First-principles data

With HSE06 on r²SCAN+rVV10 geometries, we obtain for the polar Pca2₁ phase of ZrO₂ with 12.5 cat.% Nb and N on 6.25% of anion sites (cell relaxed to zero stress, single Zr₂₈Nb₄O₆₀N₄ SQS, all units switched together via the tetragonal structure) (remark: not checked against measurements; the tetragonal structure is distorted) a switching barrier of 37.1 meV per formula unit. With DFT (LDA), we obtain for La- and Nb-codoped o-Hf₀.₅Zr₀.₅O₂ (Pca2₁), La at 12.5% and Nb at 12.5% of the cation sublattice (cell relaxed to zero stress, single Hf₁₂Zr₁₂La₄Nb₄O₆₄ SQS, all units switched together via the tetragonal structure) (remark: not checked against measurements) a switching barrier of 20.8 meV per formula unit, an energy of the reversed state relative to the start, with the dopants left in place of -10.2 meV per formula unit and a spontaneous polarization (half the charge switched along c) of 50.5 μC/cm². With DFT-PBEsol, we obtain for polar orthorhombic (Pca2_1) ZrO₂, Si on 3.12% of cation sites, uncompensated O vacancies on 1.56% of O sites (zero pressure, single Zr₃₁SiO₆₃ SQS realization, uniform (no nucleation or domain walls) switching via Pbcm with through-plane O displacement past the cations) (remark: not checked against measurements) a switching barrier of 137.4 meV per formula unit, an energy of the reversed state relative to the start, with the dopants left in place of 18.6 meV per formula unit and a spontaneous polarization (half the charge switched along c) of 70.4 μC/cm². With DFT (LDA), we obtain for wurtzite GaN doped with 16.7% Lu on the cation sites (biaxially strained (-2%) (0001) film, single Ga₄₀Lu₈N₄₈ SQS, coherent polarization reversal through the layered hexagonal phase) (remark: not checked against measurements) a switching barrier of 554.4 meV per formula unit, an energy of the reversed state relative to the start, with the dopants left in place of 2.2 meV per formula unit and a spontaneous polarization (half the charge switched along c) of 134.9 μC/cm². Calculations on polar orthorhombic (Pca21) HfO2 with Sm on 12.5% of the cation sites and compensating vacancies on 3.12% of the O sites (stress-free, one quasi-random Hf28Sm4O62 cell, uniform polarization reversal with oxygen crossing the cation planes, through Pbcm) with DFT-r2SCAN (remark: not checked against measurements) yield a switching barrier of 185.4 meV per formula unit, an energy of the reversed state relative to the start, with the dopants left in place of 28.8 meV per formula unit and a spontaneous polarization (half the charge switched along c) of 69.7 μC/cm². With DFT (LDA), we obtain for cobalt-doped ZrO₂ in the polar Pca2_1 phase, Co on 3.12% of cation sites with compensating V_O on 1.56% of O sites (σ = 0, one Zr₃₁CoO₆₃ SQS supercell, coherent polarization reversal with polar/spacer layer exchange) (remark: not checked against measurements) a switching barrier of 39.5 meV per formula unit, an energy of the reversed state relative to the start, with the dopants left in place of 22.1 meV per formula unit and a spontaneous polarization (half the charge switched along c) of 52.8 μC/cm². Calculations on polar orthorhombic (Pca21) Hf0.5Zr0.5O2 with Gd on 6.25% of the cation sites and Ta on 6.25% of the cation sites (stress-free, one quasi-random Hf14Zr14Gd2Ta2O64 cell, lowest unconstrained path found for polarization reversal in 32 formula units) with HSE06 on r²SCAN+rVV10 geometries (remark: not checked against measurements; its saddle is one of uniform reversal) yield a switching barrier of 41.4 meV per formula unit. Calculations on wurtzite-type ZnO (biaxially strained (+3%) (0001) film, coherent polarization reversal through the layered hexagonal phase) with DFT-PBEsol (remark: not checked against measurements) yield a switching barrier of 117.4 meV per formula unit. Calculations on wurtzite Al₀.₈₃Sc₀.₁₇N doped with 4.17% Gd on the cation sites (unstressed, one Al₃₈Sc₈Gd₂N₄₈ SQS, uniform polarity inversion across the flat-layer hexagonal state) with DFT-PBEsol (remark: not checked against measurements) yield a switching barrier of 132.0 meV per formula unit and an energy of the reversed state relative to the start, with the dopants left in place of 0.7 meV per formula unit. Calculations on polar orthorhombic (Pca21) ZrO2 with Mg on 3.12% of the cation sites and compensating vacancies on 1.56% of the O sites ((001) film at +1% biaxial strain, one quasi-random Zr31MgO63 cell, uniform polarization reversal with the polar and spacer layers swapping roles) with r²SCAN+rVV10 (remark: not checked against measurements; probably an upper bound) yield a switching barrier of 32.8 meV per formula unit. Calculations on the polar Pca2₁ phase of HfO₂ with 12.5 cat.% V and N on 6.25% of anion sites (zero stress, one Hf₂₈V₄O₆₀N₄ SQS supercell, best unconstrained minimum-energy path found for switching 32 f.u.) with DFT-r2SCAN (remark: not checked against measurements) yield a switching barrier of 58.0 meV per formula unit. With r²SCAN+rVV10, we obtain for polar orthorhombic ZrO₂ (space group 29) with a cation-site Ti fraction of 6.25% ((111) film, +2% biaxial strain, Zr₃₀Ti₂O₆₄ SQS cell, homogeneous polarization switching via Pbcm with O crossing the cation planes) (remark: not checked against measurements) a switching barrier of 146.8 meV per formula unit, an energy of the reversed state relative to the start, with the dopants left in place of 5.5 meV per formula unit, a spontaneous polarization (half the charge switched along c) of 74.3 μC/cm² and a spontaneous polarization (normal to the film) of 42.4 μC/cm². With DFT-PBEsol, we obtain for wurtzite GaN with Mg on 25% of the cation sites and Nb on 12.5% of the cation sites (stress-free, one quasi-random Ga30Mg12Nb6N48 cell, lowest unconstrained path found for polarization reversal in 48 formula units) (remark: not checked against measurements) a switching barrier of 73.5 meV per formula unit. Calculations on polar orthorhombic (Pca21) Hf0.5Zr0.5O2 with Ga on 6.25% of the cation sites and compensating vacancies on 1.56% of the O sites (stress-free, one quasi-random Hf15Zr15Ga2O63 cell, uniform polarization reversal with the polar and spacer layers swapping roles) with DFT (LDA) (remark: not checked against measurements) yield a switching barrier of 43.1 meV per formula unit, an energy of the reversed state relative to the start, with the dopants left in place of 24.2 meV per formula unit and a spontaneous polarization (half the charge switched along c) of 48.2 μC/cm². With r²SCAN+rVV10, we obtain for polar orthorhombic HfO₂ (space group 29) with a cation-site Ti fraction of 18.8% (zero stress, one Hf₂₆Ti₆O₆₄ SQS supercell, best unconstrained minimum-energy path found for switching 32 f.u.) (remark: not checked against measurements; the saddle is unconfirmed) a switching barrier of 29.3 meV per formula unit. With DFT-PBEsol, we obtain for wurtzite AlN with Ga on 66.7% of the cation sites (stress-free, one quasi-random Ga32Al16N48 cell, uniform polarization reversal through the layered hexagonal structure) (remark: not checked against measurements) a switching barrier of 405.8 meV per formula unit and an energy of the reversed state relative to the start, with the dopants left in place of 0.0 meV per formula unit.